DFT results

crystal & symmetry & system & method & result \\
\hline
In₂Ga₂Se₃Te & Fmm2 & sheared by +3.6% between the [010] and [001] axes & vdW-DF-C09 & E_strained − E_unstrained 1.395 meV/atom; τ_shear 0.533 GPa \\
SnSi₅C₆ & P3m1 & -3% axial strain in the [11̄00] direction & MACE-MPA-0 (machine-learned potential) & E_strained − E_unstrained 11.31 meV/atom; axial stress under uniaxial loading (tensile positive) -10.44 GPa \\